Calculated properties

At the GGA-PBE level, BaPbTi₂O₆ in Pmm2, no. 25 (-1.5% biaxial strain in the (100) plane) (remark: doubtful) shows an average electron effective mass of 0.83 m_0.

At the GGA-PBEsol level, TeMoO₆ in I4/m, no. 87 shows an average electron effective mass of 0.33 m_0.

At the GGA-PBEsol level, Sr₃HfTi₂O₉ in P4/mmm, no. 123 (+1% biaxial strain in the (100) plane) shows an average electron effective mass of 0.61 m_0.

Experiment gives SiO2 (amorphous) an electron mass of 0.5 m_e (film, tunnelling effective mass, thermally grown thin oxide, Fowler-Nordheim tunnelling). At the r2SCAN+rVV10 level, SiO2 in P6422 shows an average electron effective mass of 0.52 m_0.

At the AM05 level, CsRbCl2 in P4/mmm shows an average electron effective mass of 0.38 m_0.

According to PBE+D3(BJ), CdHgZn2Te4 in Cm has an average electron effective mass of 0.04 m_0.

At the GGA-PBE level, TiWO₅ in Pmn2₁, no. 31 (+1.6% biaxial strain in the (001) plane, other dimensions held) shows an average electron effective mass of 0.94 m_0.

At the GGA-PBEsol level, a two-dimensional (2D) nanosheet of CdZnF₄ (+1.2% uniaxial strain along a shortest lattice vector) shows an average electron effective mass of 0.56 m_0.

At the mBJ level, GaAl₂As₃ in Imm2, no. 44 (-1.2% uniaxial strain along [100]) (remark: doubtful) shows an average electron effective mass of 0.38 m_0.

At the r2SCAN+D3(BJ) level, Sb4S3Se3 in P21/m (-1% biaxial strain in the (001) plane) shows an average electron effective mass of 0.34 m_0.

In the lab, Si3N4 (amorphous) shows an electron mass of 0.5 m_e (film, approximate value). At the GFN1-xTB (tight binding) level, beta-trisilicon tetranitride (at 3 GPa) shows an average electron effective mass of 1.26 m_0.

According to DFT-LDA, defect chalcopyrite CdAl₂Te₄ in I4̄, no. 82 (-3% biaxial strain in the (001) plane) has an average electron effective mass of 0.29 m_0.

In the lab, unstrained InP (cubic, F-43m) shows an electron mass of 0.08 m_e. At the GGA-PBE level, zinc blende indium monophosphide in F4̄3m, no. 216 (+1.2% biaxial strain in the (001) plane) shows an average electron effective mass of 0.05 m_0.

At the r²SCAN level, Rb₅LiS₆ in Amm2, no. 38 shows an average electron effective mass of 0.74 m_0.

As measured, unstrained BaTiO3 (phase not stated) has an electron mass of 10 m_e (smallest effective mass, slightly oxygen-deficient). According to GGA-PBEsol, cubic BaTiO3 in Pm-3m (+0.75% biaxial strain in the (001) plane) has an average electron effective mass of 0.57 m_0.

According to GGA-PBEsol, octalithium plumbate in R3̄, no. 148 has an average electron effective mass of 0.61 m_0.

According to GGA-PBEsol, HfWO5 in I4mm (on the lattice of TiWO5) has an average electron effective mass of 0.42 m_0.

According to optB88-vdW, Sr₂HfSnO₆ in C2/m, no. 12 (remark: doubtful) has an average electron effective mass of 0.40 m_0.

According to GGA-PBE, CdBeSSe in P3m1, no. 156 has an average electron effective mass of 0.16 m_0.

At the GGA-PBE level, Ge₃Hf₃N₈ in Cc, no. 9 shows an average electron effective mass of 0.50 m_0.

At the GGA-PBE level, GeZnO₂ in P3m1, no. 156 shows an average electron effective mass of 0.36 m_0.

According to PW91, scandium orthoaluminate in Pm3̄m, no. 221 has an average electron effective mass of 0.63 m_0.

According to DFT-LDA, SnGe₂O₆ in C222, no. 21 has an average electron effective mass of 0.61 m_0.

At the SCAN level, Cs₂Pb₂Br₃I₃ in Pmmm, no. 47 shows an average electron effective mass of 0.19 m_0.

At the GGA-PBEsol level, Mg₂CdZn₃O₆ in P3m1, no. 156 shows an average electron effective mass of 0.24 m_0.

According to PBE+U, 3R-ScCuO₂ (+2.25% shear strain between [11-20] and [1-100]) (remark: doubtful) has an average electron effective mass of 0.67 m_0.

According to PBE+D3(BJ), Na2Te3 in Cmce has an average electron effective mass of 0.19 m_0.

According to SCAN, TaVO₅ in P2₁/m, no. 11 (+2.25% shear strain between [100] and [010]) (remark: doubtful) has an average electron effective mass of 3.86 m_0.

According to GGA-PBEsol, w-boron nitride in P6₃mc, no. 186 (-2.4% uniaxial strain along [1-100]) has an average electron effective mass of 0.41 m_0.

According to revPBE, Ga₅AlN₆ in Cm, no. 8 has an average electron effective mass of 0.18 m_0.

At the GGA-PBEsol level, BST 50/50 in Amm2, no. 38 (on the lattice of BaSrHf2O6) shows an average electron effective mass of 1.10 m_0.

According to GGA-PBE, HfTi₃O₈ in C2/m, no. 12 (+0.75% uniaxial strain along [001]) (remark: doubtful) has an average electron effective mass of 0.97 m_0.